Computed values

harmonic transition-state theory on RPBE//rev-vdW-DF2 run on loss of chlorine to the surface, cyclo[CH(SiCl₃)CHCHCHCH]* → cyclo[CH(SiCl₂)CHCHCHCH]* + Cl*, on Ni-terminated δ-Ni₂Si(100) (axes b < a < c) (remark: the barrier may be too low, as DFT didn't follow the whole path) finished: decadic logarithm of the forward rate coefficient in s⁻¹ at 200 °C = -5.5, decadic logarithm of the forward rate coefficient in s⁻¹ at 300 °C = -2.3, decadic logarithm of the forward rate coefficient in s⁻¹ at 400 °C = 0.0, common logarithm of the rate constant of the back reaction in s⁻¹ per site, at 300 °C and unit coverages = -7.6, log₁₀ of the surface reaction probability per collision from the gas phase at 300 °C = -14.4
harmonic transition-state theory on rev-vdW-DF2 run on dissociation of adsorbed (CH₃)₃CNH₂ into adsorbed CH₃C(CH₂)(CH₃)NH₂ and H on Ir(111) (remark: this method missed its lab check on barriers) finished: decadic logarithm of the forward rate coefficient in s⁻¹ at 200 °C = 7.0, decadic logarithm of the forward rate coefficient in s⁻¹ at 300 °C = 8.0, decadic logarithm of the forward rate coefficient in s⁻¹ at 400 °C = 8.7, common logarithm of the rate constant of the back reaction in s⁻¹ per site, at 300 °C and unit coverages = 5.6, log₁₀ of the surface reaction probability per collision from the gas phase at 300 °C = 0.0
harmonic transition-state theory on optB88-vdW//rev-vdW-DF2 run on Rh(211): cyclo[CCCH₂CH₂CHCHCH₂CH]* → cyclo[CCCH₂CHCHCHCH₂CH]* + H* (remark: the same calculation in rev-vdW-DF2 missed its lab check on barriers) finished: decadic logarithm of the forward rate coefficient in s⁻¹ at 200 °C = 6.6, decadic logarithm of the forward rate coefficient in s⁻¹ at 300 °C = 7.7, decadic logarithm of the forward rate coefficient in s⁻¹ at 400 °C = 8.5, common logarithm of the rate constant of the back reaction in s⁻¹ per site, at 300 °C and unit coverages = 5.9
harmonic transition-state theory on r2SCAN+rVV10//rev-vdW-DF2 run on cleavage of hydrogen from surface-bound HCN, with CN and H both staying adsorbed, on NiSi₂(111) terminated by silicon (remark: the same calculation in rev-vdW-DF2 missed its lab check on barriers) finished: decadic logarithm of the forward rate coefficient in s⁻¹ at 200 °C = 7.0, decadic logarithm of the forward rate coefficient in s⁻¹ at 300 °C = 8.2, decadic logarithm of the forward rate coefficient in s⁻¹ at 400 °C = 9.1, common logarithm of the rate constant of the back reaction in s⁻¹ per site, at 300 °C and unit coverages = 3.7, log₁₀ of the surface reaction probability per collision from the gas phase at 300 °C = -1.3